Calculated properties

## individual Cl2 molecule on an unsupported graphene monolayer containing a single-ring six-vacancy cluster with 6 N_C substitutions on its rim
r2SCAN+rVV10 results
ZPE corr. at the pass-through TS vs. free gas: 0.035 eV